First-principles data

InSb (F-43m) with Se on 6.25% of the Sb sites (9.0×10²⁰ cm⁻³), periodic array of neutral dopants, at the undoped r2SCAN+rVV10 lattice, no spin-orbit coupling
functional: DFT (r2SCAN)
remark: not checked against measurements; the doped cell's gap is inverted
electron–dopant scattering potential (rms matrix element × cell volume) for states 0.96 Å⁻¹ apart and 0.72 eV from the band edge: 95 eV Å³

amorphous In-Ga-Zn-O (In:Ga:Zn = 2:1:2), O atom (bonded to 2 Ga and 2 Zn at 1.91 to 2.16 Å), sample 7, generated by quenching, no defect introduced
functional: HSE06 on r2SCAN geometries
remark: such values missed their lab check; a learned potential made the glass
oxygen-17 quadrupolar coupling C_Q: 1.64 MHz

Langmuir–Hinshelwood step RhH(CO)4* + O* → RhH(CO)3* + CO2* on the (111) surface of Rh precovered with 10.2 O per nm², 1.57 nm² of surface per periodic cell
functional: RPBE//rev-vdW-DF2
remark: the barrier may be too high, as the path starts above the reactants' lowest state; the clean surface's cell may differ in width; the clean surface's value is doubtful
ΔΔE_TS (covered − clean, each vs. gas phase): 3.69 eV

amorphous In-Ga-O with In:Ga = 2:1, O atom (bonded to 3 In and 1 Ga at 1.95 to 2.43 Å), sample 5, generated by quenching, no defect introduced
functional: HSE06 on r2SCAN geometries
remark: such values missed their lab check; a learned potential made the glass; the sign means little, as η is near 1
oxygen-17 quadrupolar coupling C_Q: -2.30 MHz

surface reaction HCOOH(ads) → HCOO(ads) + H(ads) on Ir(111) precovered with 1.2 ethylcyclopentadienyl groups per nm², 1.61 nm² of surface per periodic cell
functional: r2SCAN+rVV10//rev-vdW-DF2
remark: the same calculation in rev-vdW-DF2 missed its lab check on clean surfaces' barriers
E_a from the adsorbed reactant: 0.20 eV
transition-state energy relative to the separately adsorbed products: 1.00 eV

amorphous InGaZnO4 cooled from the melt at 3 K/ps, In atom (bonded to 6 O; 3.70 Å from the defect) at an O vacancy with one H 4.4 Å away (charge +1; as H on metal; the missing O was bonded to 2 Ga and 1 Zn; the metals nearest to the vacant site are Ga at 1.8 Å, Ga at 2.0 Å, Zn at 2.7 Å, Zn at 2.9 Å and Zn at 3.2 Å)
functional: LAK on r2SCAN geometries
remark: such values missed their lab check, which had only other elements; a learned potential made the glass
¹¹⁵In quadrupolar coupling constant C_Q: 187 MHz

α-cristobalite SiO2(101) with 4.9 single silanols per nm², band of the Si-O stretch of OH bonded to Si (mixed with the bend of OH bonded to Si; motion of the slab's own bonds; 8 modes per cell) at the reacting site before the step O-H* + HfBr4 → O-HfBr3* + HBr, 1.6 nm² cell
functional: DFT (PBEsol)
remark: not checked against measurements; rough, from few k-points
IR band intensity per simulation cell (sum over both field directions parallel to the surface): 960 km/mol

gas-phase dissociative electron attachment e⁻ + TiCpF2 → TiCpF⁻ + F
functional: CCSD(T)//ωB97X-D3(BJ)
remark: not checked against measurements; a ground state's spin is unsure
thermochemical onset at 0 K: 5.87 eV

InN (000-1) surface, 2×2, In adatoms, otherwise adsorbate-free, reaction N2H4(g) → NH2* + NH2* (dissociative adsorption; NH2 goes to the In adatom and NH2 to the N rest atom) at an adatom and the nearest rest atom (bare In and bare N), cell cross-section 1.30 nm² parallel to the surface
functional: r2SCAN+rVV10
net Bader charge of the reacting In atom at the saddle point: 1.55 e

attack of HF in water that breaks the Si-Si bond of Si(OH)3-Si(SiH3)(GeH3)2 (a model cluster for SiGe), with 3 extra explicit water molecules and 1 M etchant, via an associative route
functional: ωB97M-V/SMD//B3LYP-D4
remark: this method missed its lab check; in ωB97M-V/SMD it lies below a neighboring minimum, so is no barrier from that side
Gibbs free energy of TS3 (H transfer) relative to the separated reactants at 25 °C: 33.9 kJ mol⁻¹

amorphous Ga-Zn-O with Ga:Zn = 1:1, O atom (neighbours Ga at 1.84 Å (which has 4 O), Zn at 1.90 Å (4 O), Zn at 1.94 Å (4 O)), non-defective cell, melt-quench realization 8, spectrum broadened by 1 eV, photon energies calibrated using the experimental ZnO peak
functional: LAK with a full core hole on r2SCAN geometries
remark: such values missed their lab check; a learned potential made the glass
photon energy at which the O K-edge absorption cross section first reaches 0.25 Mb: 532.13 eV
intensity-weighted mean energy of the O K-edge absorption (528–548 eV): 538.49 eV
location of the 1st of 2 maxima in the O K-edge absorption cross-section: 536.0 eV
absorption peak position E_peak at the O K edge (peak 2 of 2): 543.5 eV

C dangling bond back-bonded to three Si atoms near the interface of SiO2 on the polar (0001) and (000-1) faces of 4H-SiC, 0.8 Å into the 4H-SiC from interface 2, the C face, (000-1), of 4H-SiC against SiO2, total charge 0, reaction: C-H + HF → C-F + H2
functional: r2SCAN+rVV10
remark: one path at one site in one model; an end point may not be fully relaxed; not checked against measurements
barrier for the forward reaction: 4.99 eV
backward barrier: 2.86 eV
reaction energy: 2.13 eV